Computed values

Within LDA, AlInP2 (Pmc21) is found to have a direction-averaged hole mass m_h (harmonic mean) of 0.316 mₑ.